Q: What does r2SCANh give for monoclinic Cd16Be7SnO24 (Pm, monoclinic)?
A: The formation energy is -1.65 eV atom⁻¹.

Q: What does DFT (r2SCAN) give for Ca2PtO4 (Cmmm)?
A: The formation energy is -2.21 eV atom⁻¹.

Task: estimate the DFT (r2SCAN) result for monazite-type neodymium arsenate.
Answer: formation energy -2.56 eV atom⁻¹

Q: What does r2SCAN+rVV10 give for orthorhombic ordered TlTe0.5S1.5 (Pnma, orthorhombic)?
A: The formation energy is -0.29 eV atom⁻¹.

Task: estimate the HSEsol result for monoclinic Mg8Hg8Cd16Se31S (Cm, monoclinic).
Answer: formation energy -0.79 eV atom⁻¹

Task: estimate the DFT (r2SCAN) result for cubic Mg2Rh3P (P4132, cubic) (without spin polarization).
Answer: formation energy -0.72 eV atom⁻¹

Q: What does DFT (r2SCAN) give for monoclinic Ba4PdSn11O16 (Pm, monoclinic)?
A: The formation energy is -1.74 eV atom⁻¹.

When GaTe (C2/m) is measured, the formation enthalpy is -78 kJ/mol (298 K, calorimetry).
Task: estimate the r2SCAN+rVV10 result for monoclinic gallium telluride (C2/m, monoclinic).
Answer: formation energy -0.41 eV atom⁻¹

Task: estimate the DFT (r2SCAN) result for RhSnS (P21/c).
Answer: formation energy -0.61 eV atom⁻¹

Task: estimate the DFT (r2SCAN) result for rhombohedral Pb4SnTeS4 (R3m, rhombohedral).
Answer: formation energy -0.57 eV atom⁻¹

Task: estimate the DFT (r2SCAN) result for triclinic LiSmW2O8 (lithium samarium tungstate) (P-1, triclinic).
Answer: formation energy -2.74 eV atom⁻¹

Task: estimate the r2SCAN+rVV10 result for monoclinic V5Te8 (C2/m, monoclinic).
Answer: formation energy -0.42 eV atom⁻¹

Q: What does optB86b-vdW give for Ge2Te3 (P-31m)?
A: The formation energy is -0.03 eV atom⁻¹.

Q: What does r2SCAN+U+rVV10 give for triclinic Ti5Sn5O14 (P1, triclinic)?
A: The formation energy is -2.36 eV atom⁻¹.

Task: estimate the r2SCANh result for CaGeN2 (P212121).
Answer: formation energy -0.80 eV atom⁻¹

Task: estimate the hybrid DFT (HSE06) result for orthorhombic Ga2AlN3 (Imm2, orthorhombic).
Answer: formation energy -0.86 eV atom⁻¹